Calculated properties

| Crystal | Space group | System | Functional | Remark | Specific surface energy [J m-2] | experimental value |
|---|---|---|---|---|---|---|
| KTlCu2Cl4 | I222 | (010) surface, 7.4 Å film | PET-OMat-S (machine-learned potential) | doubtful: the cells may differ in a second way, such as a distortion that only some of them made, so their differences needn't come from the stated change | 0.09 | - |
| columbium | Cccm, No. 66 | (001)-oriented surface, 4.8 Å thick layer | HSE12s+SOC | doubtful: it includes the strain energy of another functional's geometry | 2.28 | Nb (Im-3m): mean surface energy 2.1 J/m² (high temperature, printed temperature unit doubtful) |
| MgLa2RhO6 | P21/c | (010) surface, 11.2 Å film | PBEsol | - | 1.38 | - |
| dicobalt nitride | Pnnm, No. 58 | (100)-oriented surface, 6.3 Å thick layer | MACE-MPA-0 (machine-learned potential) | - | 1.53 | - |
| Y₂NiF₈ | C2/m, No. 12 | (001)-oriented surface, 8.6 Å thick layer | HSE06 | - | 0.61 | - |
| Ti₂Ge | P6₃/mmc, No. 194 | (112̄0)-oriented surface, 13.4 Å thick layer | PET-MAD-S 1.6 (machine-learned potential) | - | 1.83 | - |
| ZnInPS | R3m, No. 160 | (112̄0)-oriented surface, 4.0 Å thick layer | PET-MAD-S 1.6 (machine-learned potential) | - | 0.48 | - |
| ReB2-type ruthenium diboride | P6₃/mmc, No. 194 | (101̄0)-oriented surface, 10.0 Å thick layer | PBEsol | - | 2.56 | - |
| TiIr2In | P4/mmm | (110) surface, 4.2 Å film | MACE-MPA-0 (machine-learned potential) | - | 1.61 | - |
| Ti₆RuCu₅ | Cmm2, No. 35 | (010)-oriented surface, 6.5 Å thick layer | PET-MAD-S 1.6 (machine-learned potential) | - | 1.93 | - |
| HfZr₂NbN₄ | R3̄m, No. 166 | (112̄0)-oriented surface, 8.0 Å thick layer | PET-OMat-S (machine-learned potential) | - | 2.18 | - |
| MgIn₂ | P6̄2m, No. 189 | (101̄0)-oriented surface, 4.8 Å thick layer | PET-OMAD-S (machine-learned potential) | - | 0.58 | - |